Computed values

Mg4As2O9 (space group P-3c1, trigonal), -3.6% equibiaxial strain in (0001)
functional: HSE06+D3(BJ)
remark: doubtful: it includes the strain energy of another functional's geometry
E(ε) − E(0): -7.257 meV per atom

InGa2AlO6 (space group R3), -1% biaxial strain in the (0001) plane
functional: PBE
lattice strain perpendicular to the (0001) planes: 0.722 %

LuAlTa2O8 (space group P2)
functional: MACE-MPA-0 (machine-learned potential)
heat of formation: -3.25 eV/atom

YNiGe3 (space group Cmmm)
functional: PET-OMat-S (machine-learned potential)
atomic volume: 18.2 Å³ per atom

ordered HgSe0.5Te0.5 (space group P-4m2, tetragonal), -4.5% strain along [001], no Poisson relaxation
functional: revTPSS
E(ε) − E(0): 10.50 meV per atom
σ_uniaxial (tensile > 0): -2.313 GPa

Hf3Ge2 (space group P4/mbm, tetragonal), +3.6% strain along [110], no Poisson relaxation
functional: PBEsol
density of states within about 0.2 eV of the Fermi energy: 0.700 states/eV per atom
E(ε) − E(0): 17.74 meV per atom
σ_uniaxial (tensile > 0): 8.011 GPa

TaW2MoS8 (space group Pmm2)
functional: optB88-vdW
atomic volume: 18.7 Å³ per atom

SnSb2Te4, 2D slab, in-plane strain: +1.5%, biaxial
functional: GLLB-SC
electron band mass: 0.11 m_e

CuZn2ScSe4 (space group I-42m, tetragonal), in the CuZn2AlSe4 lattice
functional: PBE
average nearest-neighbor distance: 2.430 Å
⟨d⟩ from the Sc site to its 4 NNs: 2.555 Å

Fe2CoNi (space group Pmmm, orthorhombic), +3% equibiaxial strain in (100)
functional: PBE
density of states within about 0.2 eV of the Fermi energy: 0.999 states/eV per atom
mean Fermi speed: 2.952 10⁵ m/s
near-EF spin polarization: -57.85 %
max. atomic spin moment ms: 2.614 μ_B

Ge3SnZr2O9 (space group Cmmm, orthorhombic), under 12 GPa pressure
functional: r2SCAN
atomic volume: 12.7 Å³ per atom

HfNiSi2 (space group P4/mmm)
functional: MACE-MPA-0 (machine-learned potential)
atomic volume: 14.1 Å³ per atom